Mg4 S1 Se3 (#221), -1.5% strain applied along the [001] axis
functional: PBEsol
volume: 19.4 Å³ per atom

Cu1 Ni1 Pt1 W1 (#119)
functional: r2SCAN+rVV10
volume: 13.1 Å³ per atom